We ran DFT (PBEsol) on MnFe2Rh (space group I4/mmm) (remark: doubtful) and found that its aggregate compressional wave velocity VP is 6.080 km/s, its shear sound speed (polycrystalline) is 3.582 km/s and its Debye temperature ΘD from the average sound velocity is 518.4 K.

We ran MACE-MPA-0 (machine-learned potential) on CdMnS2 (space group Pmm2) (remark: not the ground state) and found that its atomic volume is 24 Å³ per atom.

We ran DFT (PBEsol) on TiSi3C4 (space group Pmm2, orthorhombic) and found that its shear sound speed (polycrystalline) is 5.570 km/s and its Debye temperature ΘD from the average sound velocity is 831.6 K.

When Ti2SbP (space group P63/mmc) is calculated with DFT (r2SCAN), the density is 5.725 g cm⁻³, the mean distance to the closest neighbouring atom is 2.544 Å, the cell length a is 3.640 Å, the c lattice constant is 12.56 Å and the average distance from the Ti site to its 3 nearest neighbors is 2.453 Å.

We ran DFT (PBEsol) on CoPd3Si8 (space group Cmmm) and found that its atomic volume is 15 Å³ per atom.

When MgTiIrGa (space group F-43m) is calculated with PBEsol+DMFT, the largest screened d-shell local moment in the paramagnetic phase is 0.000 Bohr magnetons and the maximum equal-time d-shell moment is 1.628 Bohr magnetons.

When Mg3Y2La (space group P4/mmm, tetragonal) is calculated with DFT (r2SCAN), the E_f is -0.1 eV per atom.

When Ga3Al2P4Sb (space group R3m) is calculated with DFT (PBEsol) (remark: without LO-TO splitting), the highest optical phonon frequency at Γ is 437 1/cm.

We ran r2SCAN+rVV10 on NbRuSi (space group P-6m2, hexagonal) (+3% equibiaxial strain in (10-10), other strain components zero) and found that its theoretical electronic band gap is 0.0 eV. Experiment gives unstrained NbRuSi (TiFeSi type, oI36, Ima2) a band gap of 0 eV (a metal, no gap).

When WMoSiGe3 (space group Cm) is calculated with SCAN, the average DOS within approximately ±0.2 eV of the Fermi level is 0.132 states/eV per atom.

When Sc2FeRu (space group P4/mmm) is calculated with MACE-MPA-0 (machine-learned potential), the atomic volume is 16 Å³ per atom.

When CuZnAs (space group P63mc) (+0.8% biaxial strain in the (11-20) plane) is calculated with DFT (r2SCAN), the cell length a is 4.163 Å, the c lattice constant is 7.209 Å, the density is 6.304 g cm⁻³, the mean distance to the closest neighbouring atom is 2.422 Å, the shortest As–X distance (X in the first shell) is 2.412 Å and the maximum first-shell bond length around arsenic is 2.696 Å.